First-principles data

compound; system; functional; remark; Gibbs energy barrier at 25 °C (largest rise from the reactants or any minimum reached first) [kJ/mol]; log10 of the Eyring rate per bond in s⁻¹ (25 °C, 1 mol/L of etchant)
HF2⁻-mediated Si–O bond scission in the SiGe model cluster SiH(GeH3)2-OH in water; 3 additional explicit water molecules, 1 M etchant, associative mechanism; PBE0-D3(BJ)/SMD//B3LYP-D4; this method missed its lab check; 58.0; 2.6